DFT results

| Crystal | System | Theory | Remark | Average ICOHP per intact back bond to Si or Ti prior to modification, for surface Ti subsequently coordinated by 1 added Cl [eV] | Mean ICOHP of the unbroken Ti–Si and Ti–Ti backbonds after surface modification (surface Ti bound to 1 of the added Cl atoms) [eV] |
|---|---|---|---|---|---|
| rearranged form of bare C54-TiSi2(001), after adsorbing 0.6 Cl per nm² | 1.57 nm² surface cell | r²SCAN+rVV10 | a rebuilt layer, which a real surface needn't reach; from a provisional projection | -1.90 | -1.88 |